Computed values

According to DFT-r2SCAN, the (110) surface of SrHN (Pnma) (10.4 Å film) has a geometric slab thickness excluding atomic radii of 10.43 Å and a shortest interatomic distance of 1.027 Å.
At the DFT-r2SCAN level, the (10-10) surface of Cr2Al (P-3m1) (7.0 Å film) shows a geometric slab thickness excluding atomic radii of 5.296 Å.